compound & space group & case & theory & result & measured \\
\hline
KZn2Sb2 & I4/mmm, #139 & - & r2SCAN meta-GGA & density 4.95 g/cm³; decomposition energy (negative if stable) 12 meV/atom; cohesive energy of the solid 2.11 eV per atom; density of states at the Fermi level 0.20 per eV per atom & - \\
calcite-type FeBO3 & R-3c & temperature: 300 & r2SCAN+U & relative weight of four-phonon processes in the scattering of heat-conducting phonons at 300 K (r2SCAN+U Boltzmann transport) 3.8 %; mean free path at which the normalized cumulative κph reaches 0.5 at 300 K in r²SCAN+U BTE calculations 36.4 nm & - \\
NaPb2Mn2V3O12 & I-42d & - & r2SCAN+U & K0 94 GPa & - \\
MgSb2 & I4122, #98 & temperature: 300 & r2SCAN+rVV10 & c-axis lattice thermal conductivity at 300 K from the Boltzmann transport equation with r2SCAN 4.24 W/mK & - \\
SrLaRu2O6 & Pmn21, #31 & (011) face & r2SCAN meta-GGA & surface energy per unit area 1.37 J/m^2 & - \\
Ta2VB2 & P4/mbm & (100) surface & r2SCAN meta-GGA & surface energy per unit area 3.84 J/m^2 & - \\
MoAs2Te2 & P63/mmc, #194 & (11-22) face & r2SCAN+rVV10 & surface energy per unit area 0.94 J/m^2 & - \\
CaO2 & C2/c, #15 & gap: HSE06, wavelength: 589, thickness: 500 & r2SCAN with independent particles and HSE06's gap & polarization anisotropy of the absorption onset 0.22 eV; abs. coeff. (589 nm) 0.00 per μm; photovoltaic efficiency limit for an absorber thickness of 500 nm 0.0 %; IPA optical dielectric constant 3.05; Abbe number 54.3 & - \\
Hf3TiNi4Ge4 & Pm, #6 & (013) face, nonmagnetic calculation & r2SCAN meta-GGA & surface energy per unit area 2.04 J/m^2 & - \\
Ag2Mg5Cd3I18 & P1, #1 & (011) face & r2SCAN+rVV10 & surface energy per unit area 0.20 J/m^2 & - \\
Li4CuZnSi2 & P-4m2, #115 & wavelength: 633, thickness: 10 & DFT (PBEsol) & lowest plasma energy Ep over electric-field directions 5.37 eV; middle principal plasma frequency normalised by the highest 1; width of the transparency window above the lowest plasmon 0.39 eV; reflectance at 633 nm 24 %; −Re(ε)/Im(ε) at a wavelength of 633 nm 0.00; lightness L* 67 & - \\
BaLa2MnSe5 & I4/mcm, #140 & - & r2SCAN meta-GGA & K0 51 GPa & - \\
CsScO2 & Cmce, #64 & - & r2SCAN+rVV10 & formation enthalpy -2.91 eV per atom & - \\
WSe2 & P-6m2, #187 & carriers: electrons & PBEsol, with HSE06's band energies & μe (best axis, full e–ph matrix elements) 1600 cm²/Vs; μe ⊥ c 1300 cm²/Vs; mobility of electrons along the unique axis c of a uniaxial crystal 1600 cm²/Vs; n-type weighted mobility μn(md*/m0)^(3/2) 1200 cm²/Vs; electron momentum scattering time 330 fs; abs(S) at ne = 10¹⁸ cm⁻³ (same model) 420 μV K⁻¹ & - \\
Zn2HfMo4N8 & P2/m, #10 & - & HSE06 hybrid DFT & theoretical direct band gap 1.25 eV & - \\
Mg3MnO4 & Cmmm, #65 & temperature: 300 & r2SCAN+U & relative weight of four-phonon processes in the scattering of heat-conducting phonons at 300 K (r2SCAN+U Boltzmann transport) 8.0 %; mean free path at which the normalized cumulative κph reaches 0.5 at 300 K in r²SCAN+U BTE calculations 61.9 nm & - \\
SiO2 & P42/nmc, #137 & - & r2SCAN meta-GGA & density 3.09 g/cm³; decomposition energy (negative if stable) 132 meV/atom; cohesive energy of the solid 6.34 eV per atom & SiO2 (hexagonal): density = 2650 kg/m³ (298 K); SiO2 (α-quartz, P3121): cohesive energy = 6.41 eV per atom \\
In2Al3As5 & Cmc21 & - & r2SCANh & theoretical direct band gap 2.08 eV; theoretical band gap including spin-orbit coupling 1.98 eV; density 4.60 g/cm³; decomposition energy (negative if stable) 8 meV/atom & - \\
CuHg2AlTe4 & I-42m, #121 & - & HSE06 hybrid DFT & theoretical electronic band gap 0.96 eV & - \\
LaSe2 & P4/nmm & - & r2SCAN meta-GGA & lowest plasma energy Ep over electric-field directions 0.17 eV; middle principal plasma frequency normalised by the highest 1; total solar absorptance of a smooth, flat surface 50 %; −Re(ε)/Im(ε) at a wavelength of 1064 nm 4.99; reflectance at 1064 nm 71 %; difference in %R between polarizations (λ = 1064 nm) 69 points & - \\
Cs3BiTe3 & Pnma, #62 & nonmagnetic calculation & r2SCAN+rVV10 & average volume per atom 51.1 A^3/atom & - \\
CoO2 & Pnnm, #58 & - & r2SCAN meta-GGA & K0 246 GPa & - \\
Y2O2S & P63/mmc & - & HSE06 hybrid DFT & HSE06 lattice thermal conductivity in the a direction at 300 K from the phonon BTE 16.47 W/mK; κ_lat along the b axis at 300 K from the phonon Boltzmann equation in HSE06 16.47 W/mK; c-axis lattice thermal conductivity at 300 K from the Boltzmann transport equation with HSE06 11.00 W/mK; MFP below which phonons contribute 50% of κ_lat at 300 K (HSE06, BTE) 41.6 nm; average isotopically pure lattice thermal conductivity at 300 K (BTE, HSE06) 14.70 W/mK; HSE06-BTE ratio of four-phonon to total scattering for heat-conducting modes at T = 300 K 3.2 % & - \\
zinc-blende AlP & F-43m & - & Slack's formula on r2SCAN+rVV10's elastic constants & κL (Slack, 300 K) 37.3 W/mK & thermal conductivity = 0.9 W/(cm K) (300 K) \\